DFT results

Crystal; Space group; System; Functional; Remark; Result
OH-terminated anatase TiO2(001) (4.7 terminal OH nm⁻²); -; Hf atom (bonded to 4 O, and to 2 O of the surface) of intact adsorbed Hf(OMe)4, adsorption density 0.78 nm⁻²; r2SCAN+rVV10; the real surface's full reconstruction is left out; "shortest Hf–O bond 1.92 Å; longest Hf–O bond 2.17 Å; smallest r(Hf–O) to a substrate atom 2.12 Å; longest Hf–O bond length to the surface 2.18 Å; vertical offset Δz from the highest non-H atom of the pre-adsorption surface 0.3 Å"
Bi3SbTe6; R-3m; interstitial Ta, an ordered alloy; r2SCAN+rVV10 with HSE06 band edges; "a charge may not be stable; a lower state may be missing; spin-orbit coupling matters here, and is left out; less sure for a partly filled d or f shell; this method missed its lab check"; "(2+/3+) thermodynamic transition level above the valence band edge 0.41 eV; (2+/3+) thermodynamic transition level below the conduction band edge 0.29 eV; (+/2+) thermodynamic transition level above the valence band edge 0.41 eV; (+/2+) thermodynamic transition level below the conduction band edge 0.29 eV"
α-cristobalite SiO2(101) surface with 4.9 single silanol groups per nm²; -; band of the umbrella of CH3 bonded to Si (3 modes per cell) at the reacting site before the step O-SiMe3* + SiH2(NEt2)2 → O-SiH2(NEt2)* + SiMe3(NEt2) (earlier: SiMe3(NMe2) binds at O-H and loses NMe2 as HNMe2), slab model with a cell area of 1.6 nm²; r2SCAN+rVV10; not checked against measurements; infrared intensity per cell for polarization perpendicular to the surface 19 km/mol
zinc-blende ZnTe; -; Nb_Zn defect; DD-RSH-CAM; a further charge may be stable; highest thermodynamically stable charge state 1 e
transition state for diffusion of Cl into the Mo/Si-terminated tetragonal MoSi2(110) surface; -; 1.9 Cl·nm⁻², surface ⇄ 2.15–4.3 Å subsurface, most stable sites; rev-vdW-DF2; the saddle leads to a state with a displaced host atom; "vibrational wavenumber of Cl in the frozen host (lower of two modes normal to the path) 298 1/cm; ν⊥(Cl) (higher of two modes perpendicular to the path, fixed host) 350 1/cm"
bare β-Si3N4 (10-10) surface; -; "O atom (in C2H3O2; bonded to C, and to Si of the surface; one of 2 alike) of reacted acetic acid (split into C2H3O2 (on Si) and H (on N)), adsorption density 0.76 nm⁻²"; HSE06 ΔSCF on r2SCAN+rVV10 geometries; "its lab check passed, but had no case like this; other products may be lower; less sure, as electrons probably drifted into a level that the hole pulls down"; BE(O 1s) relative to E_vac of the surface prior to adsorption (single-line experimental calibration) 540.41 eV
a-GaZnO (Ga:Zn = 1:2); -; "Zn atom (bonded to 4 O; 3.88 Å from the defect) at an O vacancy (charge 0; the missing O was bonded to 1 Ga and 3 Zn; nearest metals Zn at 1.7 Å, Zn at 1.8 Å, Zn at 1.9 Å, Ga at 3.0 Å and Zn at 3.2 Å)"; r²SCAN; "such values missed their lab check; a learned potential made the glass; includes a lasting rearrangement of the glass"; "zinc-67 quadrupolar coupling C_Q -18.0 MHz; EFG asymmetry parameter η 0.40"
atomic H adsorbed on Al/Sc-terminated Al3Sc(111) precovered with 8.6 Br per nm²; -; 1.16 nm² cell; rev-vdW-DF2; -; "shortest interfacial H–Al bond, adsorbate H to surface Al 1.74 Å; shortest interfacial H–Sc bond, adsorbate H to surface Sc 2.01 Å"
ordered Mg0.25Zn0.75Se; P-43m, #215; Er_Zn defect, alloy with ordered site occupancies; HSE06 + a hydrogenic model with r2SCAN's band mass; "the host's gap may be too narrow; this method missed its lab check; 4f levels left out"; "(0/+) thermodynamic transition level above the valence band edge 2.61 eV; donor ionization energy (0/+) 0.03 eV"
a-InGaO (In:Ga = 1:5); -; "Ga atom (bonded to 5 O; 2.73 Å from the defect) at interstitial H (charge -1; as a hydroxyl; nearest metals Ga at 2.3 Å, Ga at 2.7 Å, Ga at 2.7 Å, Ga at 2.7 Å and In at 2.8 Å)"; HSE06 on r2SCAN geometries; "such values missed their lab check; a learned potential made the glass; metals trap two of the electrons, and in HSE06 such forms are almost never as stable as charge +1; includes a lasting rearrangement of the glass"; ⁷¹Ga quadrupole coupling constant (C_Q) -13.7 MHz
β-ZrF4(100) with one additional formula unit of ZrF4; -; reaction Zr* + 4 F* + 4 SiI4(g) → ZrI4(g) + 4 SiFI3(g) at the added Zr atom (originally bonded to 6 F), in-plane supercell area: 1.54 nm2; RPBE//r2SCAN+rVV10; r2SCAN+rVV10 missed its lab check on which materials etch; overall reaction energy per atom removed -0.74 eV
CH3CH2CH2CH3* → CH3CH2CH2CH2* + H*, Al/Cu-terminated η2-CuAl(001), axes b < c < a; -; -; harmonic transition-state theory on r2SCAN+rVV10//rev-vdW-DF2; the same calculation in rev-vdW-DF2 missed its lab check on barriers; "log10 k_fwd (s⁻¹) at 200 °C -2.0; log10 k_fwd (s⁻¹) at 300 °C 0.4; log10 k_fwd (s⁻¹) at 400 °C 2.1; log10 of the reverse rate coefficient in s⁻¹ per surface site at 300 °C, for unit coverages of the reacting species 0.7; log10 of the reaction probability per gas-surface collision at 300 °C -11.5"
m-ZrO2; -; nearest-neighbor Sr_Zr–V_O pair, charge -1, spin 1/2, on the O site with 3 Zr at a mean 2.09 Å, about C1 symmetry, nucleus: O with 3 Zr at 2.07 to 2.15 Å, 2.15 Å from the atom with the most spin; r2SCAN on HSE06 geometries; the sign means little, as η is near 1; oxygen-17 quadrupole coupling constant (QCC) 0.87 MHz
single antimony atom on the (110) face of rhodium; -; -; GGA-PBEsol; -; "closest Rh separation at the diffusion saddle point (lowest-barrier hop) 2.49 Å; transition-state height above the clean surface's topmost atom, for the lowest-barrier hop 1.43 Å; Bader partial charge at the lowest-barrier hop's transition state 0.41 e; absolute value of the Hirshfeld-projected spin moment on the adatom, easiest-hop TS 0.00 μ_B"
SiO2 on polar-face GaN; -; "O vacancy (charge +2; 0.7 Å into the amorphous SiO2 from the interface at the Ga face (0001) of GaN; nearest its centre are N at 2.3 Å, Ga at 2.3 Å and Si at 2.4 Å) in a stack"; PBEsol on HSE06 geometries; "atoms' shifts narrowly missed their lab check; one small model of the interface"; "defect-induced initial-state N 1s CLS of a single atom at 2.3 Å from the centre of the defect 1.92 eV; defect-induced initial-state Ga 2p CLS of a single atom at 2.3 Å from the centre of the defect 1.51 eV; defect-induced initial-state Si 2p CLS of a single atom at 2.4 Å from the centre of the defect 2.34 eV; defect-induced initial-state Ga 2p CLS of a single atom at 2.5 Å from the centre of the defect 1.28 eV; defect-induced initial-state O 1s CLS of a single atom at 2.6 Å from the centre of the defect 2.11 eV; defect-induced initial-state O 1s CLS of a single atom at 2.8 Å from the centre of the defect 2.15 eV"
diffusion of the pair of substitutional Al and a vacancy on Si sites in bulk fluorite CoSi2; -; -; RPBE; not checked against measurements; migration energy (Em) 1.76 eV